Calculated properties

| Crystal | System | Functional | Remark | Result |
|---|---|---|---|---|
| α-cristobalite SiO2(101) with 4.9 single silanols per nm² | C atom (bonded to H, 2 C and Y; one of 12 alike) of intact adsorbed Y(MeCp)3, coverage 0.61 per nm² | HSE06 ΔSCF on r²SCAN+rVV10 geometries | not checked against measurements | core-level C 1s binding-energy shift (relative to C bonded to H, 2 C and Y in gaseous Y(MeCp)3, a mean over 12 such atoms) -0.44 eV |
| hydroxyl-covered monoclinic HfO₂(1̄11) with OH densities of 2.3 nm⁻² (terminal) and 2.3 nm⁻² (bridging) | C atom (bonded to 3 H and N) of intact adsorbed HNEtMe, coverage 0.76 per nm² | PBEsol ΔSCF on r²SCAN+rVV10 geometries | not checked against measurements | core-level C 1s binding-energy shift (relative to C bonded to 3 H and N in gaseous HNEtMe) -0.80 eV |
| chlorinated rutile TiO2(110), with 2.6 terminal Cl and 2.6 bridging Cl per nm² | C atom (bonded to H and 2 O) of intact adsorbed HCOOH, coverage 0.87 per nm² | r²SCAN ΔSCF on r²SCAN+rVV10 geometries | not checked against measurements; less sure, as electrons probably drifted into a level that the hole pulls down | C 1s CLS (ref. C bonded to H and 2 O in HCOOH gas) -0.24 eV; ΔEFS(C 1s) relative to C bonded to H and 2 O in gaseous HCOOH -2.22 eV |
| AlN(0001) with 75% NH₂ and 25% NH₃ on the top-layer Al sites | C atom (bonded to 3 H and C; one of 3 alike) of intact adsorbed AlEt3, coverage 1.00 per nm² | r²SCAN ΔSCF on r²SCAN+rVV10 geometries | not checked against measurements; the slab has an unscreened polarization field | C 1s core-level shift with respect to C bound to 3 H and one C in gas-phase triethylaluminum -2.13 eV; initial-state C 1s core-level binding-energy shift (reference: C bonded to 3 H and C in gaseous AlEt3) -1.08 eV; ΔBE_final(C 1s) vs. C bonded to 3 H and C in gas-phase TEAL -1.05 eV |